amorphous SiO2 with 4.1 OH per nm², MoO2Br2 adsorbed on a full inhibitor layer of acetic acid (bound by AcOH + OH* → C2H3O2* + H2O; 3.4 per nm²), less one molecule per cell,, 1.45 nm² cell by transition-state theory on ωB97M-V//r²SCAN+rVV10 (remark: not checked against measurements; one patch of a glass that a learned potential made; the slab has a lower form; with estimated vibrations) → Arrhenius activation energy of molecular desorption (400 °C) 0.89 eV, log10 of the rate constant of molecular desorption in s⁻¹ (250 °C) 9.2, log10 of the rate constant of molecular desorption in s⁻¹ (400 °C) 11.1, log10 of the rate constant of molecular desorption in s⁻¹ (550 °C) 12.3